Simulation summary

Calculations on tetragonal MnFe2ZnN (space group P4/mmm, No. 123) ((110) biaxial strain, ε = +2%) with PET-OMat-S (machine-learned potential) yield an energy relative to the unstrained cell of 4.821 meV/atom and a mean in-plane stress, positive in tension of 3.410 GPa.
With CHGNet 0.3.0 (machine-learned potential), we obtain for orthorhombic NbV3Ni8 (space group Immm, No. 71) ((001) biaxial strain, ε = +0.5%) an energy relative to the unstrained cell of 0.627 meV/atom and a mean in-plane stress, positive in tension of 1.640 GPa.
Calculations on trigonal Hf2PtS6 (space group P-3m1, No. 164) (ε_[11-20] = +1%, uniaxial) with rVV10 yield an energy relative to the unstrained cell of 0.909 meV/atom and a uniaxial stress, positive in tension of 1.343 GPa.
With vdW-DF2, we obtain for tetragonal Ag2HgSnS4 (space group I-42m, No. 121) (under uniaxial strain of +1% in the [001] direction, other dimensions fixed) an energy relative to the unstrained cell of 0.376 meV/atom and a uniaxial stress, positive in tension of 0.503 GPa.
Calculations on alpha-Sn (space group Fd-3m) (-0.8% uniaxial strain along [001]) with GFN1-xTB (tight binding) yield an energy relative to the unstrained cell of 0.248 meV/atom and a uniaxial stress, positive in tension of -0.273 GPa.
With r2SCAN, we obtain for In4GaAs5 (space group Imm2) (-3% uniaxial strain along [100], other dimensions held) an energy relative to the unstrained cell of 8.575 meV/atom and a uniaxial stress, positive in tension of -3.444 GPa.
Calculations on tetragonal ordered Ga0.5Al0.5P (space group P-4m2, No. 115) ((110) biaxial strain, ε = -1.6%) with GFN1-xTB (tight binding) yield an energy relative to the unstrained cell of 3.705 meV/atom and a mean in-plane stress, positive in tension of -1.753 GPa.
Calculations on monoclinic silver plumbite (Ag2PbO2) (space group C2/c, No. 15) ((010) biaxial strain, ε = -2.4%) with r2SCAN+rVV10 yield an energy relative to the unstrained cell of 6.015 meV/atom and a mean in-plane stress, positive in tension of -2.381 GPa.
With OFR2, we obtain for tetragonal palladium monoxide (space group P4_2/mmc, No. 131) (ε_[001] = +3%, uniaxial) an energy relative to the unstrained cell of 6.049 meV/atom and a uniaxial stress, positive in tension of 5.352 GPa.
Calculations on trigonal Cs3NaMoWO8 (space group P3m1, No. 156) ((0001) biaxial strain, ε = +0.5%) with PET-MAD-S 1.6 (machine-learned potential) yield an energy relative to the unstrained cell of 0.212 meV/atom and a mean in-plane stress, positive in tension of 0.330 GPa.
Calculations on MgZnO2 (space group P-4m2) (-1% uniaxial strain along [001]) with BLYP yield an energy relative to the unstrained cell of 0.217 meV/atom and a uniaxial stress, positive in tension of -0.501 GPa.
Calculations on cubic NiIn2 (space group Fm-3m, No. 225) ((001) biaxial strain, ε = +1%) with SevenNet-l3i5 (machine-learned potential) yield an energy relative to the unstrained cell of 1.405 meV/atom and a mean in-plane stress, positive in tension of 1.100 GPa.
With PET-OMAD-S (machine-learned potential), we obtain for monoclinic Ca2Sn3O8 (space group C2/m, No. 12) (ε_[010] = -2%, uniaxial) an energy relative to the unstrained cell of 2.902 meV/atom and a uniaxial stress, positive in tension of -3.408 GPa.
Calculations on tetragonal ordered Mg0.5Zn0.5Te (space group I-42d, No. 122) ((110)-plane biaxial strain: +1%, cell clamped out of plane) with PET-OMAD-S (machine-learned potential) yield an energy relative to the unstrained cell of 1.789 meV/atom and a mean in-plane stress, positive in tension of 0.907 GPa.
With PET-OMat-S (machine-learned potential), we obtain for bcc tantalum metal (ε_[111] = +1.2%, uniaxial) an energy relative to the unstrained cell of 0.893 meV/atom and a uniaxial stress, positive in tension of 1.337 GPa.
With r2SCAN, we obtain for tetragonal Sn2PbSi5 (space group P-42m, No. 111) (ε_[001] = -0.75%, uniaxial) an energy relative to the unstrained cell of 0.378 meV/atom and a uniaxial stress, positive in tension of -0.603 GPa.
With r2SCAN, we obtain for FeSi-type ruthenium monosilicide (space group P2_13, No. 198) (ε_[001] = -3%, uniaxial) an energy relative to the unstrained cell of 8.472 meV/atom and a uniaxial stress, positive in tension of -7.214 GPa.
Calculations on orthorhombic RuCoAl (space group Cmcm, No. 63) ((001) biaxial strain, ε = +0.8%) with PET-OMat-S (machine-learned potential) yield an energy relative to the unstrained cell of 1.810 meV/atom and a mean in-plane stress, positive in tension of 2.751 GPa.
With CHGNet 0.3.0+D3(BJ) (machine-learned potential), we obtain for zinc telluride (ZnTe) (ε_[110] = -1.2%, uniaxial) an energy relative to the unstrained cell of 0.156 meV/atom and a uniaxial stress, positive in tension of -0.150 GPa.
With r2SCAN, we obtain for Al3GaO6 (space group Pc) (+2% uniaxial strain along [010]) an energy relative to the unstrained cell of 4.103 meV/atom and a uniaxial stress, positive in tension of 7.506 GPa.
Calculations on monoclinic In2TeS4 (space group C2/m, No. 12) ((001) biaxial strain, ε = -1.5%) with PBEsol+D3(BJ) (remark: doubtful: it relaxed to a cell whose proportions differ from the given one's by over 8%) yield an energy relative to the unstrained cell of 2.090 meV/atom and a mean in-plane stress, positive in tension of -0.929 GPa.
With MACE-MPA-0 (machine-learned potential), we obtain for orthorhombic dicopper tin trisulfide (Cu2SnS3) (space group Imm2, No. 44) ((001)-plane biaxial strain: +2%, cell clamped out of plane) an energy relative to the unstrained cell of 6.433 meV/atom and a mean in-plane stress, positive in tension of 2.403 GPa.
Calculations on orthorhombic Mg2CdSe2Te (space group Cmc2_1, No. 36) (under uniaxial strain of -3% in the [100] direction, other dimensions fixed) with PET-OMat-S (machine-learned potential) yield an energy relative to the unstrained cell of 5.379 meV/atom and a uniaxial stress, positive in tension of -1.934 GPa.
With HSE12s, we obtain for tetragonal FeCd2Ag (space group P4/mmm, No. 123) ((001) biaxial strain, ε = +2%) (remark: doubtful) an energy relative to the unstrained cell of 4.058 meV/atom and a mean in-plane stress, positive in tension of 1.468 GPa.